| Formula | Symmetry | Functional | Result |
|---|---|---|---|
| Li2SrNpF8 | C2 | DFT-r2SCAN | electron density of states mass 31 m_e; effective density of conduction states at 300 K 4.3e+21 per cm³; distance to the next conduction band of its spin 0.12 eV; distance to the conduction bottom of the other spin 0.84 eV; hole density of states mass 23 m_e; effective density of valence states at 300 K 2.8e+21 per cm³ |
| Ca2NiAsO6 | P21/m | r2SCAN+U | electron density of states mass 5.4 m_e; effective density of conduction states at 300 K 3.2e+20 per cm³; distance to the next conduction band of its spin 1.01 eV; hole mass 5.6 m_e; hole density of states mass 9.1 m_e; effective density of valence states at 300 K 6.8e+20 per cm³ |
| MgNb4O10 | P1 | DFT-r2SCAN | electron density of states mass 2.4 m_e; effective density of conduction states at 300 K 9.5e+19 per cm³; distance to the next conduction band 0.25 eV; hole mass 2.4 m_e; hole density of states mass 4.9 m_e; effective density of valence states at 300 K 2.7e+20 per cm³ |
| Y(TeO3)F | P21/m | DFT-r2SCAN | electron density of states mass 1.8 m_e; effective density of conduction states at 300 K 6e+19 per cm³; distance to the next conduction band 1.45 eV; hole mass 2.2 m_e; hole density of states mass 6.3 m_e; effective density of valence states at 300 K 4e+20 per cm³ |